At the r²SCAN with HSE06 band edges level, Be-site Al (Al_Be) in zinc-blende beryllium selenide (under the most favorable growth conditions for the defect) (remark: further charges may be stable) shows a formation energy with Fermi level in mid gap of 0.34 eV.
According to r²SCAN+rVV10 with HSE06 band edges, Cl on S's site in LaPS4 (I41/acd) (site 32g at 0.1 0.11 0.0, in the growth that favours it most) has a formation energy with Fermi level in mid gap of 1.21 eV.